Simulation summary

r2SCAN+rVV10 predicts that the band of the symmetric Al-O stretch of OH bonded to two Al (mixed with the skeletal bend at Al bonded to five O; one mode per cell) on amorphous Al<sub>2</sub>O<sub>3</sub> surface model (OH coverage = 7.2 nm⁻²) (in-plane cell area of 1.1 nm²) (remark: not checked against measurements; one small patch, and a learned potential made the glass; less sure, as it couples to atoms that were held) has an IR intensity per cell with the field normal to the surface of 11 km/mol.
DFT-PBEsol predicts that the band of the skeletal bend at Mo bonded to Cl, Ge and two O (one mode per cell) at the reacting site after the step Ge-H* + MoO2Cl2 → Ge-MoO2Cl* + HCl on H-passivated Ge(100)-2×1 surface made up of H–Ge–Ge–H dimers (in-plane cell area of 1.3 nm²) (remark: not checked against measurements; the product may have lower forms; rough, from few k-points) has an IR intensity per cell summed over both in-plane directions of 9.6 km/mol.
r2SCAN+rVV10 gives the band of the bend of H bonded to two Si (the lower in wavenumber of 2 such; one mode per cell) at the reacting site after the step Cl* + H* → HCl(g) (with both atoms from the first of two neighbouring top atoms that aren't dimerised (SiH-Cl and SiH-H); each site atom also has an outer H) on Si (001) (2×1 phase, H-capped elsewhere) (in-plane cell area of 2.4 nm²) (remark: not checked against measurements; this method's intensities are noisy on Si and Ge, and weak ones by twofold or more; the product may have lower forms) an IR intensity per cell with the field normal to the surface of 0.1 km/mol.
r2SCAN+rVV10 predicts that the band of the Si-O stretch of OH bonded to Si (mixed with the bend of OH bonded to Si; motion of the slab's own bonds; one mode per cell) at the reacting site before the step O-H* + O-Hf(NEtMe)3* → (O)2Hf(NEtMe)2* + HNEtMe (earlier: Hf(NEtMe)4 binds at O-H and loses NEtMe as HNEtMe) on amorphous SiO2 with 4.1 OH per nm² (1.5 nm² cell) (remark: not checked against measurements; one small patch, and a learned potential made the glass) has an IR intensity per cell with the field normal to the surface of 15 km/mol.
DFT-PBEsol gives the band of the free N-H stretch of hydrogen-bonded NH2 bonded to Hf and Si (one mode per cell) at the reacting site after the step N-HfCl3* + NH3 → N-HfCl2(NH2)* + HCl (earlier: HfCl4 binds at N-H and loses Cl as HCl) on (0001) face of beta-Si<sub>3</sub>N<sub>4</sub> carrying 6.0 NH<sub>2</sub> sites and 6.0 NH sites per nm² (in-plane cell area of 1.5 nm²) (remark: not checked against measurements; the product may have lower forms) an IR intensity per cell with the field normal to the surface of 15 km/mol.
r2SCAN+rVV10 predicts that the band of the in-plane vibration of H bonded to three Ru (2 modes per cell) at the reacting site before the step Cl* + H* → HCl (earlier: HCl dissociates at a bond to H) on bare Ru(0001) surface (in-plane cell area of 1.0 nm²) (remark: not checked against measurements) has an IR intensity per cell with the field normal to the surface of 0.0 km/mol.
DFT-PBEsol gives the band of the symmetric N-H stretch of weakly hydrogen-bonded NH2 bonded to Al (2 modes per cell) at the reacting site before the step N-H* + SiMe3(NMe2) → N-SiMe3* + HNMe2 on (10-10) face of AlN whose topmost Al atoms each carry one NH<sub>2</sub> and whose topmost N atoms each carry one H (in-plane cell area of 0.9 nm²) (remark: not checked against measurements) an IR intensity per cell with the field normal to the surface of 0.1 km/mol.
DFT-PBEsol gives the band of the umbrella of CH3 bonded to Si (3 modes per cell) at the reacting site after the step O-H* + SiMe3(NMe2) → O-SiMe3* + HNMe2 on hydroxylated m-HfO<sub>2</sub>(-111) with 2.3 terminal and 2.3 bridging OH groups per nm² (in-plane cell area of 1.3 nm²) (remark: not checked against measurements; the product may have lower forms; rough, from few k-points) an IR intensity per cell summed over both in-plane directions of 110 km/mol.